First-principles data

compound, case, functional, remark, result
C_i near the SiO2/4H-SiC(1-100) interface, "1.1 Å into the amorphous SiO2 from interface 1, bonded to 1 C + 1 O at charge +2, bonded to 1 O + 2 Si at charge -2", r2SCAN meta-GGA, one site in one model; includes a wider rearrangement of the stack; its rebonding leaves an atom further out short of a bond; the defect moves or rebonds away from this site; its depth differs with its charge; the same calculation in HSE06 missed its lab check, transition level above valence band of 4H-SiC (+2/+1) 0.57 eV; transition level above valence band of 4H-SiC (+1/0) 1.27 eV
O-vacancy defect near the Al2O3–4H-SiC(0001) interface, "0.8 Å into the amorphous Al2O3 from interface 1, the Si face, (0001), of 4H-SiC against Al2O3", TASK, one site in one model; one charge is only metastable; the glass itself may hold the carrier; includes a wider rearrangement of the stack; the same calculation in HSE06 missed its lab check, transition level above valence band of 4H-SiC (0/-2) 3.67 eV